First-principles data

* Mo₂FeB₂ (molybdenum iron boride) (space group P4/mbm): DFT (r2SCAN) magnetization M 0.00 μB/atom
* ReHg₂F₆ (space group P-31m): r2SCAN+rVV10 magnetization M 0.00 μB/atom
* BiNa₆F₁₂ (space group P-1): DFT (r2SCAN) magnetization M 0.05 μB/atom
* CaTiRh (space group P4/nmm): DFT (r2SCAN) magnetization M 0.00 μB/atom
* K2UTaO6 (space group Fm-3m): r2SCAN+U magnetization M 0.00 μB/atom
* Mo₄GaSe₄S₄ (space group F-43m): DFT (r2SCAN) magnetization M 0.08 μB/atom
* Sn₄Pb₃Ce₃ (space group Cmmm): DFT (r2SCAN) magnetization M 0.11 μB/atom
* Au₂RuY₈ (space group C2/m): DFT (r2SCAN) magnetization M 0.05 μB/atom
* PdEu₂H₄ (space group Pnma): DFT (r2SCAN) magnetization M 2.00 μB/atom
* Al₂IrNiCo₂Mn₂ (space group P-4m2): DFT (r2SCAN) magnetization M 1.14 μB/atom
* AmIn₂Te₄ (space group Cccm): r2SCAN+rVV10 magnetization M 0.00 μB/atom
* TiFe12 (space group I4/mmm): DFT (r2SCAN) magnetization M 2.31 μB/atom
* GaRhV (space group P-62m): DFT (r2SCAN) magnetization M 0.00 μB/atom
* Fe₂SrSi₂ (space group I4/mmm): DFT (r2SCAN) magnetization M 0.00 μB/atom
* MoTlKCl₆ (space group P-31c): r2SCAN+U+rVV10 magnetization M 0.00 μB/atom
* CuBa₂IO₆ (space group I4/mmm): DFT (r2SCAN) magnetization M 0.01 μB/atom
* NiCu₄Li₃O₈ (space group C2/m): r2SCAN+U magnetization M 0.00 μB/atom
* Ta₄CrS₈ (space group P6₃/mmc): DFT (r2SCAN) magnetization M 0.00 μB/atom
* IrRh₄La₂Sb₃ (space group P-4m2): DFT (r2SCAN) magnetization M 0.07 μB/atom
* PaKRbO₄ (space group I4mm): DFT (r2SCAN) magnetization M 0.14 μB/atom
* AlFe₇ (space group I4/mmm): DFT (r2SCAN) magnetization M 2.20 μB/atom
* CoCu₂La₃O₉ (space group P-3m1): r2SCAN+U magnetization M 0.00 μB/atom
* SnRhMnTi (space group F-43m): DFT (r2SCAN) magnetization M 0.00 μB/atom
* Al₃CoV₁₂ (space group Pmmm): DFT (r2SCAN) magnetization M 0.00 μB/atom